Computed values

The reaction (O)2Ta(NMe2)3* + H2O → (O)2Ta(NMe2)2(OH)* + HNMe2 (co-reactant's ligand exchange; following O-H* + Ta(NMe2)5 → O-Ta(NMe2)4* + HNMe2 and then O-H* + O-Ta(NMe2)4* → (O)2Ta(NMe2)3* + HNMe2; the grafted Ta is bonded to two O of the surface) on amorphous SiO2 with a surface OH density of 4.1 nm⁻² (slab area 1.45 nm² per cell) was studied in HSE06-D3(BJ)//r2SCAN+rVV10 (remark: one patch of a glass that a learned potential made), where its theoretical electronic gap of the thin slab model with its surface states prior to the reaction step equals 4.80 eV, its highest occupied orbital energy E_HOMO of the unreacted slab (vacuum level at zero) equals -6.05 eV, its lowest unoccupied energy level of the starting slab with respect to vacuum equals -1.24 eV, its theoretical energy gap of the thin slab including surface states at the reaction's saddle point equals 4.60 eV, its theoretical thin-slab E_g including surface states after reaction and desorption of any gaseous byproduct equals 4.81 eV and its highest occupied level of the slab relative to the vacuum level after the reaction and removal of any gaseous product equals -6.44 eV. The etch step (*Ge)2GeF2 + H2O(g) → (*Ge)GeF2(OH) + *GeH (H2O breaking the Ge-Ge back bond; once the site has reacted with 1 HF) on Ge(111), with one H on each top Ge atom (1.25 nm² cell) was studied in HSE06-D3(BJ)//r2SCAN+rVV10 (remark: its k-points omit Γ, so the gap may be too wide), where its theoretical thin-slab bandgap (before the etch step, surface states included) equals 1.89 eV, its slab valence band maximum (VBM) including surface states, relative to vacuum, before reaction equals -5.38 eV, its pre-reaction lowest unoccupied energy level of the slab with respect to vacuum equals -3.49 eV, its theoretical E_gap (thin slab, incl. surface states, TS) equals 1.79 eV and its theoretical thin-slab band gap including surface states with the products adsorbed equals 1.88 eV. Within HSE06-D3(BJ)//r2SCAN+rVV10, the etch step (*Si)2(*SiF)SiF → the surface without it + SiF2(g) (SiF2 leaving, with its neighbour's F; biaxially strained by -2%) on Si(100)-(2×1), with one F on each dimer atom (1.14 nm² cell) (remark: for the first to leave a perfect terrace; its k-points omit Γ, so the gap may be too wide) is found to have a theoretical E_g (thin slab with surface states, after the step, any gaseous product desorbed) of 1.30 eV, a highest occupied energy level of the slab relative to vacuum after the reaction step and removal of any gaseous product of -6.63 eV and a lowest unoccupied energy level of the slab relative to vacuum after the reaction step and removal of any gaseous product of -5.33 eV. The etch step *Zr + *OH + HBr(g) → *Zr-Br + H2O(g) (HBr turning OH into H2O; once the site has reacted with 1 HBr) on bare (001) surface of monoclinic ZrO2 (supercell cross-section 1.07 nm²) was studied in HSE06-D3(BJ)//r2SCAN+rVV10 (remark: the surface is metastable, as it has a lower form), where its theoretical thin-slab bandgap (before the etch step, surface states included) equals 4.85 eV, its slab valence band maximum (VBM) including surface states, relative to vacuum, before reaction equals -8.16 eV and its pre-reaction lowest unoccupied energy level of the slab with respect to vacuum equals -3.30 eV. The etch step *Al + *NH2 + HCl(g) → *Al-Cl + NH3(g) (HCl turning NH2 into NH3; once the site has reacted with 1 HCl) on AlN(10-10) with all outermost Al and N atoms singly capped by F and H respectively (supercell cross-section 0.93 nm²) was studied in HSE06-D3(BJ)//r2SCAN+rVV10, where its theoretical thin-slab bandgap (before the etch step, surface states included) equals 6.03 eV, its slab valence band maximum (VBM) including surface states, relative to vacuum, before reaction equals -9.38 eV and its pre-reaction lowest unoccupied energy level of the slab with respect to vacuum equals -3.35 eV. The etch step (*Ge)(*Si)GeF2 + HF(g) → (*Si)GeF3 + *GeH (HF breaking the Ge-Ge back bond; once the site has reacted with 1 HF) on Si0.5Ge0.5(100)-(2×1), with one H on each dimer atom (at the Ge that starts bonded to F at 1.75, F at 1.77, Si at 2.39 and Ge at 2.43 Å, whose 2.43 Å bond breaks, 1.22 nm² cell) was studied in HSE06-D3(BJ)//r2SCAN+rVV10 (remark: its k-points omit Γ, so the gap may be too wide; one random arrangement of the alloy), where its theoretical thin-slab bandgap (before the etch step, surface states included) equals 2.13 eV, its slab valence band maximum (VBM) including surface states, relative to vacuum, before reaction equals -5.64 eV, its pre-reaction lowest unoccupied energy level of the slab with respect to vacuum equals -3.52 eV, its theoretical E_gap (thin slab, incl. surface states, TS) equals 1.81 eV and its theoretical thin-slab band gap including surface states with the products adsorbed equals 2.22 eV. The etch step (*N)2SiF2 + HF(g) → (*N)SiF3 + *NH (HF breaking the Si-N back bond, with a neighbouring group of the surface as the proton's relay; once the site has reacted with 1 HF) on β-Si3N4(10-10) with 4.5 NH2 and 4.5 NH per nm² (1.32 nm² cell) was studied in HSE06-D3(BJ)//r2SCAN+rVV10, where its theoretical thin-slab bandgap (before the etch step, surface states included) equals 4.73 eV, its slab valence band maximum (VBM) including surface states, relative to vacuum, before reaction equals -5.59 eV, its pre-reaction lowest unoccupied energy level of the slab with respect to vacuum equals -0.86 eV and its theoretical thin-slab band gap including surface states with the products adsorbed equals 4.57 eV. Within HSE06-D3(BJ)//r2SCAN+rVV10, the etch step *InF + *O + HF(g) + HF(g) → *InF-F + *O-H + HF(g) (HF splitting its H-F bond over InF and O, with a second HF as the proton's relay) on fluorinated (111)-oriented bixbyite In2O3 surface with 3.4 × 10¹⁴ bridging F atoms/cm² (at a site with one In that starts bonded to O at 2.15, O at 2.16, O at 2.20, O at 2.25, O at 2.27 and F at 2.28 Å, 1.78 nm² cell) is found to have a theoretical thin-slab bandgap (before the etch step, surface states included) of 2.70 eV, a slab valence band maximum (VBM) including surface states, relative to vacuum, before reaction of -7.98 eV, a pre-reaction lowest unoccupied energy level of the slab with respect to vacuum of -5.27 eV, a theoretical E_g (thin slab with surface states, after the step, any gaseous product desorbed) of 2.73 eV, a highest occupied energy level of the slab relative to vacuum after the reaction step and removal of any gaseous product of -8.14 eV and a lowest unoccupied energy level of the slab relative to vacuum after the reaction step and removal of any gaseous product of -5.42 eV.